Simulation summary

crystal	symmetry	case	observed	theory	remark	result
BiAsTe3	R3m	neutral Te vacancy	-	r2SCAN+rVV10	-	M_tot(with vacancy) − M_tot(pristine) 0.00 μ_B
monoclinic La2Sn2O7 (11-1) surface	P21/c	-	-	r2SCAN	perhaps lowered by a distortion	specific surface energy 0.8 J/m2
Mo3Se4	R-3	(3-1-21) surface	-	r2SCAN+rVV10	-	electron work function 5.4 eV
hexagonal WSi2 (11-21) surface	-	-	-	r2SCAN	-	specific surface energy 2.0 J/m2
tetragonal ZnBeSe2	I-42d	-	-	DD-r2SCANH with spin-orbit coupling	-	excess of the smallest direct bandgap over the fundamental bandgap at the DD-r2SCANH level 0.00 eV
Ba2V5O9	P4/mmm	-	-	PBEsol, for its lowest face	-	surface energy 1.02 J/m2; Φ 2.53 eV
SrRh3Ge2	P6/mmm	-	-	r2SCAN+rVV10	-	compression modulus 150 GPa
monoclinic Ti4C3	C2/m	dilute Ag solute	-	r2SCAN	-	solution energy of Ag 3.72 eV; Ag dissolution enthalpy under solute-saturated conditions 3.72 eV; Ag solute misfit volume ΔV 18.7 Å3
orthorhombic BaSc2S4	Pnma	-	-	r2SCAN	no self-trapped carrier was found	stabilisation energy of the self-trapped hole relative to the delocalised hole 0.00 eV
tetragonal Ga4GeSb2Te (102) surface	I-4	against: water	-	band alignment (HSE06, as a correction to r2SCAN+rVV10)	-	lower of the HER and OER driving forces at pH 7 for the most stable facet (HSE06) -0.45 eV
orthorhombic Cu2SnTe3	Imm2	-	-	r2SCAN	-	V/N 29 Å³/atom
In4GeS4	Pa-3	-	-	the study of doping limits (r2SCAN, against HSE06's band edges)	-	EC − EF at the n-type doping limit -0.39 eV
trigonal CaAg2Se2 (10-11) surface	P-3m1	-	-	band alignment in G0W0 (on r2SCAN's bands)	-	ionization energy (G0W0) 5.81 eV; electron affinity χ of the lowest-energy surface from G_0W_0 4.14 eV
tetragonal Sc2TiIr5B2 (111) surface	P4/mbm	-	-	r2SCAN	-	specific surface energy 2.5 J/m2
alpha-NaFeO2-type KCeS2	-	-	-	r2SCAN	-	compression modulus 41 GPa
tetragonal TaGa3 (101) surface	I4/mmm	-	-	LDA	-	specific surface energy 1.5 J/m2
rhombohedral CsUBr6	R-3	-	-	r2SCAN+rVV10	-	shear elastic modulus 7 GPa; tensile modulus 19 GPa
monoclinic HfVO4	P2/c	-	-	HSE06	-	calculated Eg (direct) 2.93 eV; mass per unit volume 7.95 g cm⁻³; energy above the convex hull of competing phases 22 meV/atom
M'-LuTaO4	P2/c	-	LuTaO4 (phase not stated): density 9.75 g/cm³	r2SCAN	-	mass per unit volume 9.77 g cm⁻³; energy above the convex hull of competing phases -64 meV/atom; cohesion energy 7.47 eV per atom
LaPd	Cmcm	-	-	r2SCAN	-	compression modulus 70 GPa
orthorhombic NbNiAl (120) surface	Amm2	-	-	r2SCAN	-	specific surface energy 2.4 J/m2
SrZnIn3	I4mm	(101) surface	-	r2SCAN	-	adsorption energy of intact NH3 (r²SCAN) -0.75 eV
Ho2CdS4	Fd-3m	-	-	r2SCAN	-	formation energy E_f of the most favorable swap defect between two different elements 1.23 eV
rhombohedral CaTiO3	R-3	-	CaTiO3 (Pnma): band gap 3.5 eV (approximate value)	r2SCAN+rVV10	-	calculated Eg 4.2 eV
monoclinic CaCuAs2O7	P21/c	-	-	r2SCAN	-	mass per unit volume 4.27 g cm⁻³; energy above the convex hull of competing phases 26 meV/atom; cohesion energy 4.57 eV per atom
MgZn3S4	Pmn21	(230) surface	-	r2SCAN	-	specific surface energy 0.5 J/m2
rhombohedral Sr2Zr7O16 (11-23) surface	R-3	-	-	r2SCAN	-	E_ads of intact H2O with the calculation's own functional -0.87 eV
rhombohedral Hf2ZrFe9 (10-11) surface	R-3m	-	-	r2SCAN	-	specific surface energy 2.5 J/m2
monoclinic CuGe3S8F48	C2/m	-	-	r2SCAN+rVV10	-	formation energy per atom -2.0 eV per atom
monoclinic LiInW2O8	C2/c	-	-	HSE06	-	calculated Eg 4.6 eV
cubic Hf3Al3N	Fd-3m	neutral N vacancy	-	r2SCAN	-	M_tot(with vacancy) − M_tot(pristine) 0.00 μ_B
hexagonal LaMn6Sn2Ge4 (0001) surface	P6/mmm	slab: large	-	r2SCAN	-	adsorption energy E_ads of N at the r2SCAN level -0.87 eV; adsorption energy E_ads of O at the r2SCAN level -1.54 eV; r2SCAN adsorption energy of N relative to that of O 0.673 eV